We ran CCSD(T)//ωB97X-D3(BJ) on the gas-phase dissociative electron attachment e⁻ + Ti(O)H2 → Ti(O)H⁻ + H (remark: not checked against measurements; some of this molecule's thresholds have a large triples correction) and found that its thermodynamic energy threshold E$_{thr}$ at 0 K is 1.66 eV.
We ran harmonic transition-state theory on rev-vdW-DF2 on WBr5* + Si* → WBr4* + SiBr* on Si-terminated tetragonal WSi2(112) (remark: this method missed its lab check on barriers; further bonds break past the saddle) and found that its log10 k$_{fwd}$ (s⁻¹ per site, unit coverages) at 200 °C is 3.5, its log10 k$_{fwd}$ (s⁻¹ per site, unit coverages) at 300 °C is 5.1 and its log10 k$_{fwd}$ (s⁻¹ per site, unit coverages) at 400 °C is 6.2.
When (benzene)(1,3-cyclohexadiene)ruthenium adsorbed on W(110), with half a layer of O in threefold hollows (2×1) (adsorbed without dissociation, 0.88/nm²) is calculated with vdW-DF2 (remark: not checked against measurements; at best metastable, as a reacted form is lower in r2SCAN+rVV10), the adsorption energy, negative when adsorption is favourable is -0.72 eV.
When a-In-Ga-Zn-O (In:Ga:Zn = 3:1:1) containing an H_i defect (168-atom cell, configuration 6) is calculated with HISS + transition-state theory with r2SCAN prefactors (remark: a learned potential made the glass; the activation energy is too high, to judge by measurements), the log10 diffusion coefficient (cm²/s) of the defect with charge +1 at T = 100 °C is -20.5, the log10 diffusion coefficient (cm²/s) of the defect with charge +1 at T = 200 °C is -16.6, the log10 diffusion coefficient (cm²/s) of the defect with charge +1 at T = 300 °C is -14.0 and the log10 diffusion coefficient (cm²/s) of the defect with charge +1 at T = 400 °C is -12.2.
We ran TASK on r2SCAN geometries on SiGe:Tl (F-43m, [Tl] = 1.5×10²¹ cm⁻³, 6.25% of the Ge sublattice) (ordered alloy supercell, periodic charge-neutral doping, pristine r2SCAN lattice constants, SOC not included) (remark: not checked against measurements) and found that its valence band maximum minus Fermi energy for the pristine crystal with an equal number of holes in the rigid-band picture is 0.501 eV and its density of states at the Fermi energy for a rigid-band model of the pristine host with equal hole density is 5e+21 per eV per cm³.
We ran rev-vdW-DF2 on an ordered monolayer of the silanetriol C11H26O3Si (O-H* + R-Si(OH)3 → O-Si(OH)2R* + H2O, R = undecyl) on β-Si$_{3}$N$_{4}$(0001) with surface densities of 6.0 nm⁻² for OH and 6.0 nm⁻² for NH (remark: not checked against measurements; the silanes aren't cross-linked; a small difference, which magnifies errors) and found that its incremental reaction energy per added molecule (2.00 → 4.00 nm⁻², negative if exothermic) is -0.8 eV.
We ran r2SCAN meta-GGA on the bcc Ta(110) / bcc Mo(110) junction (lowest layer listed first, strain within 2.4%, close-packed rows parallel) (remark: this method missed its lab check; an idealized interface) and found that its work of adhesion between the lower Ta and the upper Mo is 6.04 J/m².
We ran r2SCAN-D4//ωB97X-D3(BJ) on the gas-phase dissociative electron attachment e⁻ + SnH(SiH3) → SnH⁻ + SiH3 (remark: not checked against measurements) and found that its thermodynamic energy threshold E$_{thr}$ at 0 K is 0.73 eV.
We ran r2SCAN meta-GGA on Rh$_{5}$Zr$_{3}$ in #63 (a > c > b) and found that its unit-cell parameter a is 8.719 Å, its lattice constant b is 7.006 Å and its lattice parameter c is 8.620 Å.
When the reaction SiMe3Cl → SiMe3* + Cl* (dissociative adsorption) on bare TiN(100) (1.16 nm² cell) is calculated with RPBE//r2SCAN+rVV10 (remark: not checked against measurements; its electronic state is in doubt), the precursor-state adsorption energy before reaction (negative = bound) is 0.37 eV.
When an O vacancy with added NH near the interface of amorphous SiO2 on amorphous InGaZnO4 (model 2) (1.7 Å into the amorphous SiO2 from interface 1) is calculated with HSE06 hybrid DFT (remark: one site in one model; this method missed its lab check), the isotropic N-14 hyperfine coupling constant of the atom with the largest spin density, charge state +1 is 34.4 MHz.
We ran RPBE//rev-vdW-DF2 on the reaction Al(CH3)2Cl2* + RuCl3* → Ru(CH3)Cl3* + Al(CH3)Cl2* on Al-terminated RuAl(100) (remark: a bond is so stretched that an adsorbate may be little more than its pieces; the barrier may be far too high, as the path may not begin at the reactant's lowest pose; only an estimate, as no saddle converged) and found that its ΔE‡ from the separately adsorbed reactants is 1.13 eV.
When a Zn atom (bonded to 4 O; 2.56 Å from the defect) at an O vacancy holding two H (charge 0; as two H on metals; the missing O was bonded to 3 In and 1 Zn; nearest metals In at 1.8 Å, Zn at 2.0 Å, In at 2.2 Å, In at 2.6 Å and Ga at 3.5 Å) in amorphous InGaZnO$_{4}$ is calculated with HSE06 on r2SCAN geometries (remark: such values missed their lab check; a learned potential made the glass; includes a lasting rearrangement of the glass), the zinc-67 quadrupolar coupling C_Q is 41.6 MHz.
We ran r2SCAN-D4//PBE0-D3(BJ) on the gas-phase reaction GeCl3(StBu) → GeCl3(SH) + Me2C=CH2 (remark: not checked against measurements) and found that its enthalpy of activation, ΔH‡, at T = 298 K for one step is 153.6 kJ/mol.
When the band of the O-H stretch of OH bonded to Mo (one mode per cell) at the reacting site after the step O-MoCl4* + H2O + H2O → O-MoCl3(OH)* + HCl + H2O (earlier: MoCl5 binds at O-H and loses Cl as HCl) on (101)-oriented alpha-cristobalite SiO$_{2}$ with 4.9 Q3 Si-OH surface sites per nm² (cell area 1.6 nm²) is calculated with r2SCAN+rVV10 (remark: the product may have lower forms), the average interatomic distance in the bonds that stretch is 0.970 Å and the k$_{∥}$ (Cartesian, interatomic, along the bond) is 46.1 eV/Å².
We ran r2SCAN+rVV10 on 1H-MoSe$_{2}$ monolayer, free-standing, with one top-side Se point vacancy and one In atom (remark: not checked against measurements) and found that its energy barrier for penetration through the sheet from above, measured from the landing site is 5.40 eV and its permeation barrier through the sheet from the lower side, relative to the adsorption site where the atom lands is 4.73 eV.
When a vacancy–Ge defect pair ($\mathrm{V_{Ga}}$–$\mathrm{Ge_{Ga}}$) in GaN (gallium nitride) (charge state -1, total spin 1/2, point group approx. Cs) is calculated with PBEsol on HSE06 geometries, the net unpaired spin on all gallium atoms combined is 0.00 electrons, the net unpaired spin on all germanium atoms combined is 0.00 electrons and the net unpaired spin on all nitrogen atoms combined is 1.00 electrons.
When the gas-phase dissociative electron attachment e⁻ + SnCl3(OPh) → SnCl2(OPh)⁻ + Cl is calculated with ωB97M-V//ωB97X-D3(BJ) (remark: not checked against measurements), the thermodynamic energy threshold E$_{thr}$ at 0 K is -0.55 eV.
When a Ga atom (bonded to 4 O; 3.10 Å from the defect) at interstitial H (charge -1; as H on metal; nearest metals In at 1.8 Å, In at 2.1 Å, Zn at 2.6 Å, Ga at 3.1 Å and In at 3.2 Å) in a-InGaZnO (In:Ga:Zn = 3:1:2) is calculated with r2SCAN meta-GGA (remark: such values missed their lab check; a learned potential made the glass; usually not the lowest form at this charge), the gallium-71 quadrupolar coupling C_Q is 11.8 MHz and the EFG tensor asymmetry is 0.56.
When an In atom (with a share of the trapped electrons; neighbours O at 2.16, 2.20, 2.27 and 2.33 Å; nearest metal In at 2.85 Å; 4.42 Å from the defect) at interstitial H (charge -1; as a hydroxyl; nearest metals In at 2.2 Å, In at 2.4 Å, In at 2.5 Å, In at 3.0 Å and In at 3.4 Å) in amorphous In$_{2}$O$_{3}$ is calculated with LAK on r2SCAN geometries (remark: such values missed their lab check, which had only other elements; a learned potential made the glass; it may ionize in a larger cell; metals trap two of the electrons, and in HSE06 such forms are almost never as stable as charge +1), the ¹¹⁵In quadrupolar coupling constant C_Q is -219 MHz and the EFG tensor asymmetry is 0.29.
When Zr2Si in I4/mcm is calculated with RPBE//rev-vdW-DF2 (remark: not checked against measurements), the formation free energy at 200 °C including harmonic vibrational contributions is -0.750 eV/atom, the formation free energy at 300 °C including harmonic vibrational contributions is -0.745 eV/atom and the formation free energy at 400 °C including harmonic vibrational contributions is -0.739 eV/atom.
When the hydrolytic ring opening of the silicon nitride model cluster Si(NH$_{2}$)$_{2}$NH(SiH$_{2}$NH)$_{2}$ at the Si–N bond of Si(NH$_{2}$)$_{2}$-NH with H$_{3}$PO$_{4}$ assistance in aqueous solution (3 added explicit waters, c(etchant) = 1 mol/L, along the associative path) is calculated with B3LYP-D4/C-PCM (remark: this method missed its lab check; another path, with a much lower barrier, may be taken instead; ωB97M-V's Si-N barriers are far below those from measured etch rates), the free energy difference at 25 °C between the two points that fix the ωB97M-V barrier (upper minus lower) is 48.2 kJ/mol.
We ran PBE0-D3(BJ)//ωB97X-D3(BJ) on gaseous Co(NMe2) (name: (dimethylamido)cobalt) (remark: not checked against measurements; a ground state's spin is unsure; an electronic state is unsure; not a one-electron transition, so may not be a spectrum's first strong band) and found that its vertical ionisation energy (VIE) is 6.61 eV.
When the band of the umbrella of CH3 bonded to Ge (one mode per cell) at the reacting site after the step SiH3CH3(g) → SiH3* + CH3* (at the two atoms of one dimer (bare Ge and bare Ge)) on otherwise H-terminated Si(001)-2×1 (cell area 2.4 nm²) is calculated with rev-vdW-DF2 (remark: not checked against measurements; the product may have lower forms), the infrared intensity I$_{⊥}$ (per cell, field perpendicular to the surface plane) is 2.0 km/mol.
When atomic chlorine adsorbed on the (111) surface of Ag (silver) in #225 (stepped (332) slab, no reconstruction, step type: B (close-packed, triangular microfacet), terrace width: 13.2 Å, coverage: 1 Cl per 8.6 Å of step, site: fcc hollow at step, Ag coordination: 2 edge + 1 terrace) is calculated with DFT (PBEsol) (remark: not checked against measurements), the E − E(most stable terrace site) is -0.18 eV.
We ran HSE06 on r2SCAN geometries on an O atom (bonded to 3 In and 1 Zn at 2.03 to 2.22 Å) in amorphous In-Zn-O with In:Zn = 5:1 (defect-free, melt-quenched sample 1) (remark: such values missed their lab check; a learned potential made the glass) and found that its ¹⁷O quadrupole coupling C_Q (eQV_zz/h) is 1.55 MHz.
When the gas-phase reaction AlH2(NEtMe) → AlH3 + MeN=CHMe is calculated with ωB97M-V//PBE0-D3(BJ) (remark: not checked against measurements; the saddle lies below the separated products), the enthalpy of activation, ΔH‡, at T = 298 K for one step is 140.9 kJ/mol, the single-step Gibbs free energy barrier at 298 K and 1 bar is 144 kJ/mol, the single-step Gibbs free energy barrier at 500 K and 1 bar is 145 kJ/mol and the single-step Gibbs free energy barrier at 700 K and 1 bar is 147 kJ/mol.
When Ti on Si's site in Mo3Si in Pm-3n is calculated with r2SCAN + defect scattering theory (remark: not checked against measurements), the dilute-limit defect resistivity per at.% is 8.83 μΩ cm per at.%.
When interstitial Si in 4H-SiC in P63mc (4H polytype, charge -2, C1 symmetry, atom: the defect's Si, with 2 C and 4 Si as neighbours) is calculated with r2SCAN meta-GGA (remark: further local modes may be missing), the Einstein wavenumber ν̃_E in the stiffest direction with the remaining atoms held fixed is 625 1/cm, the middle principal Einstein frequency of the atom with the rest of the lattice held fixed is 515 1/cm and the ν̃_E (softest axis, all other atoms fixed) is 359 1/cm.
When cyclo[CH$_{2}$CH$_{2}$CH$_{2}$CH$_{2}$CH]* → cyclo[CH$_{2}$CH$_{2}$CH$_{2}$CHCH]* + H* on Si-terminated tetragonal MoSi$_{2}$(112) is calculated with optB88-vdW//rev-vdW-DF2 (remark: not checked against measurements), the reaction energy at infinite separation of the adsorbed species is 0.18 eV.
When the gas-phase reaction BCl(NH2)2 → B(NH2)2 + Cl is calculated with a collision-limit estimate on PBE0-D3(BJ) (remark: not checked against measurements), the log10 of the upper-bound first-order rate constant (s⁻¹) in the high-pressure limit at 200 °C is -39.0, the log10 of the upper-bound first-order rate constant (s⁻¹) in the high-pressure limit at 300 °C is -29.3 and the log10 of the upper-bound first-order rate constant (s⁻¹) in the high-pressure limit at 400 °C is -22.4.
We ran r2SCAN+rVV10 on a free-standing brookite TiO$_{2}$(210) slab with 2 cation layers (indexed with a = 9.2 Å, b = 5.4 Å, c = 5.1 Å, no adsorbates) (remark: not checked against measurements) and found that its mean cation Bader charge Q$_{B}$ in cation layer 1 from the surface, averaged over the upper and lower faces is 2.29 e.